DFT results

compound & space group & case & method & remark & result \\
\hline
diamond cubic Si & Fd3̄m & Zn at a substitutional site, most favourable atomic arrangement for each defect charge & HSE & - & formation enthalpy change ΔH_f of the defect (q = -1, E_F = E_VBM) at -1.5% hydrostatic volumetric strain 24 meV; formation enthalpy change ΔH_f of the defect (q = -1, E_F = E_VBM) at +1.5% hydrostatic volumetric strain -28 meV; formation energy relative to the unstrained crystal at -2% biaxial strain in the (001) plane, most stable orientation, defect charge -1, Fermi energy at the valence band edge -146 meV; formation energy relative to the unstrained crystal at +2% biaxial strain in the (001) plane, most stable orientation, defect charge -1, Fermi energy at the valence band edge -297 meV; E_form(ε = -1%) − E_form(ε = 0), uniaxial σ ∥ [110], q = -1, E_F = E_V, lowest-energy orientation -117 meV; E_form(ε = +1%) − E_form(ε = 0), uniaxial σ ∥ [110], q = -1, E_F = E_V, lowest-energy orientation -76 meV \\
wurtzite ZnO & P63mc & Li on Zn's site next to a vacancy of Zn, in its lowest form at each charge & HSE & not checked against measurements & formation enthalpy change ΔH_f of the defect (q = -1, E_F = E_VBM) at -1.5% hydrostatic volumetric strain 3 meV; formation enthalpy change ΔH_f of the defect (q = -1, E_F = E_VBM) at +1.5% hydrostatic volumetric strain -29 meV; change in defect formation energy at -2% biaxial strain in the (001) plane for charge state -1, with the Fermi level at the VBM -57 meV; change in defect formation energy at +2% biaxial strain in the (001) plane for charge state -1, with the Fermi level at the VBM -67 meV; E_form(ε = -1%) − E_form(ε = 0), uniaxial σ ∥ [100], q = -1, E_F = E_V, lowest-energy orientation -21 meV; E_form(ε = +1%) − E_form(ε = 0), uniaxial σ ∥ [100], q = -1, E_F = E_V, lowest-energy orientation -21 meV \\
baddeleyite-type HfO₂ & - & F dopant on an O site adjacent to a vacant O site, most favourable atomic arrangement for each defect charge & HSE & not checked against measurements & formation enthalpy change ΔH_f of the defect (q = +1, E_F = E_VBM) at -1.5% hydrostatic volumetric strain -30 meV; formation enthalpy change ΔH_f of the defect (q = +1, E_F = E_VBM) at +1.5% hydrostatic volumetric strain 4 meV; change in defect formation energy at -2% biaxial strain in the (001) plane for charge state +1, with the Fermi level at the VBM -125 meV; change in defect formation energy at +2% biaxial strain in the (001) plane for charge state +1, with the Fermi level at the VBM -10 meV; ΔE^f (q = +1, E_F = E_v, σ ∥ [100], ε = -1%) -33 meV; ΔE^f (q = +1, E_F = E_v, σ ∥ [100], ε = +1%) 24 meV \\
4H-SiC & P6₃mc & F dopant on a C site adjacent to the F interstitial, most favourable atomic arrangement for each defect charge & HSE & not checked against measurements & formation enthalpy change ΔH_f of the defect (q = +2, E_F = E_VBM) at -1.5% hydrostatic volumetric strain 226 meV; formation enthalpy change ΔH_f of the defect (q = +2, E_F = E_VBM) at +1.5% hydrostatic volumetric strain -220 meV; change in defect formation energy at -2% biaxial strain in the (001) plane for charge state +2, with the Fermi level at the VBM 711 meV; change in defect formation energy at +2% biaxial strain in the (001) plane for charge state +2, with the Fermi level at the VBM -400 meV; E_form(ε = -1%) − E_form(ε = 0), uniaxial σ ∥ [100], q = +2, E_F = E_V, lowest-energy orientation 156 meV; E_form(ε = +1%) − E_form(ε = 0), uniaxial σ ∥ [100], q = +2, E_F = E_V, lowest-energy orientation -89 meV \\
rock-salt MgO & - & vacant Mg site, most favourable atomic arrangement for each defect charge & HSE & the supercell may bias an open shell's anisotropy; not checked against measurements & formation enthalpy change ΔH_f of the defect (q = -1, E_F = E_VBM) at -1.5% hydrostatic volumetric strain 42 meV; formation enthalpy change ΔH_f of the defect (q = -1, E_F = E_VBM) at +1.5% hydrostatic volumetric strain -48 meV; formation energy relative to the unstrained crystal at -2% biaxial strain in the (001) plane, most stable orientation, defect charge -1, Fermi energy at the valence band edge -26 meV; formation energy relative to the unstrained crystal at +2% biaxial strain in the (001) plane, most stable orientation, defect charge -1, Fermi energy at the valence band edge -172 meV; E_form(ε = -1%) − E_form(ε = 0), uniaxial σ ∥ [110], q = -1, E_F = E_V, lowest-energy orientation -25 meV; E_form(ε = +1%) − E_form(ε = 0), uniaxial σ ∥ [110], q = -1, E_F = E_V, lowest-energy orientation -78 meV \\
β-Si₃N₄ & - & Re dopant on a Si site, most favourable atomic arrangement for each defect charge & HSE & the supercell may bias an open shell's anisotropy; not checked against measurements & formation enthalpy change ΔH_f of the defect (q = +1, E_F = E_VBM) at -1.5% hydrostatic volumetric strain 168 meV; formation enthalpy change ΔH_f of the defect (q = +1, E_F = E_VBM) at +1.5% hydrostatic volumetric strain -169 meV; change in defect formation energy at -2% biaxial strain in the (001) plane for charge state +1, with the Fermi level at the VBM 227 meV; change in defect formation energy at +2% biaxial strain in the (001) plane for charge state +1, with the Fermi level at the VBM -301 meV; E_form(ε = -1%) − E_form(ε = 0), uniaxial σ ∥ [100], q = +1, E_F = E_V, lowest-energy orientation -27 meV; E_form(ε = +1%) − E_form(ε = 0), uniaxial σ ∥ [100], q = +1, E_F = E_V, lowest-energy orientation -103 meV \\
wurtzite AlN & - & C dopant on a N site adjacent to a Li dopant on an Al site, most favourable atomic arrangement for each defect charge & HSE & not checked against measurements & formation enthalpy change ΔH_f of the defect (q = -2, E_F = E_VBM) at -1.5% hydrostatic volumetric strain 149 meV; formation enthalpy change ΔH_f of the defect (q = -2, E_F = E_VBM) at +1.5% hydrostatic volumetric strain -156 meV; change in defect formation energy at -2% biaxial strain in the (001) plane for charge state -2, with the Fermi level at the VBM 799 meV; change in defect formation energy at +2% biaxial strain in the (001) plane for charge state -2, with the Fermi level at the VBM -870 meV; ΔE^f (q = -2, E_F = E_v, σ ∥ [100], ε = -1%) 153 meV; ΔE^f (q = -2, E_F = E_v, σ ∥ [100], ε = +1%) -158 meV \\
HfZrO4 & Pc & W on Hf's site next to interstitial H, an ordered alloy, in its lowest form at each charge & HSE & the supercell may bias an open shell's anisotropy; not checked against measurements & formation enthalpy change ΔH_f of the defect (q = +1, E_F = E_VBM) at -1.5% hydrostatic volumetric strain -18 meV; formation enthalpy change ΔH_f of the defect (q = +1, E_F = E_VBM) at +1.5% hydrostatic volumetric strain 14 meV; change in defect formation energy at -2% biaxial strain in the (001) plane for charge state +1, with the Fermi level at the VBM -43 meV; change in defect formation energy at +2% biaxial strain in the (001) plane for charge state +1, with the Fermi level at the VBM 37 meV; ΔE^f (q = +1, E_F = E_v, σ ∥ [100], ε = -1%) 11 meV; ΔE^f (q = +1, E_F = E_v, σ ∥ [100], ε = +1%) -10 meV \\
C & Fd3̄m & Cd at a substitutional site, most favourable atomic arrangement for each defect charge & HSE & - & formation enthalpy change ΔH_f of the defect (q = -1, E_F = E_VBM) at -1.5% hydrostatic volumetric strain 684 meV; formation enthalpy change ΔH_f of the defect (q = -1, E_F = E_VBM) at +1.5% hydrostatic volumetric strain -668 meV; formation energy relative to the unstrained crystal at -2% biaxial strain in the (001) plane, most stable orientation, defect charge -1, Fermi energy at the valence band edge 1365 meV; formation energy relative to the unstrained crystal at +2% biaxial strain in the (001) plane, most stable orientation, defect charge -1, Fermi energy at the valence band edge -1977 meV; E_form(ε = -1%) − E_form(ε = 0), uniaxial σ ∥ [110], q = -1, E_F = E_V, lowest-energy orientation 262 meV; E_form(ε = +1%) − E_form(ε = 0), uniaxial σ ∥ [110], q = -1, E_F = E_V, lowest-energy orientation -499 meV \\
α-quartz SiO₂ & P3₂21 & Pt interstitial, most favourable atomic arrangement for each defect charge & HSE & the supercell may bias an open shell's anisotropy; not checked against measurements & formation enthalpy change ΔH_f of the defect (q = +1, E_F = E_VBM) at -1.5% hydrostatic volumetric strain 53 meV; formation enthalpy change ΔH_f of the defect (q = +1, E_F = E_VBM) at +1.5% hydrostatic volumetric strain -48 meV; change in defect formation energy at -2% biaxial strain in the (001) plane for charge state +1, with the Fermi level at the VBM 149 meV; E_form(ε = -1%) − E_form(ε = 0), uniaxial σ ∥ [100], q = +1, E_F = E_V, lowest-energy orientation 13 meV; E_form(ε = +1%) − E_form(ε = 0), uniaxial σ ∥ [100], q = +1, E_F = E_V, lowest-energy orientation -37 meV \\
zinc-blende GaP & - & Ti dopant on a Ga site, most favourable atomic arrangement for each defect charge & HSE & not checked against measurements & hydrostatic strain-induced shift in formation energy for charge state q = 0 at ΔV/V = -1.5% 50 meV; hydrostatic strain-induced shift in formation energy for charge state q = 0 at ΔV/V = +1.5% -48 meV; formation energy relative to the unstrained crystal at -2% biaxial strain in the (001) plane, most stable orientation, defect charge 0 15 meV; formation energy relative to the unstrained crystal at +2% biaxial strain in the (001) plane, most stable orientation, defect charge 0 -116 meV; formation enthalpy change of the defect in charge state 0 with uniaxial loading along [110] to -1% strain, preferred orientation 5 meV; formation enthalpy change of the defect in charge state 0 with uniaxial loading along [110] to +1% strain, preferred orientation -26 meV \\
monoclinic Ga₂O₃ & - & Fe dopant on a Ga site, most favourable atomic arrangement for each defect charge & HSE & the supercell may bias an open shell's anisotropy; not checked against measurements & hydrostatic strain-induced shift in formation energy for charge state q = 0 at ΔV/V = -1.5% 31 meV; hydrostatic strain-induced shift in formation energy for charge state q = 0 at ΔV/V = +1.5% -30 meV; change in defect formation energy at -2% biaxial strain in the (001) plane for charge state 0 56 meV; change in defect formation energy at +2% biaxial strain in the (001) plane for charge state 0 -60 meV; formation energy change ΔE_form of the defect in charge state 0 (uniaxial stress ∥ [100], -1% strain) 8 meV; formation energy change ΔE_form of the defect in charge state 0 (uniaxial stress ∥ [100], +1% strain) -8 meV \\